Calculated properties

Within GGA-PBEsol, Ga on the In site in wurtzite indium nitride (neutral) is found to have a d$_{NN}$(Ga–N) of 1.99 Å and a distance from Ga to each of its 2nd to 4th closest N neighbours of 2.00 Å.